## GaIn3Ag4Ba2 (space group P-4m2), +0.5% [110] uniaxial strain
DFT (r2SCAN) results
volume: 26.3 Å³/atom

## AgNiIn2 (space group P3m1), at 12 GPa
DFT (PBEsol) results
volume: 16.6 Å³/atom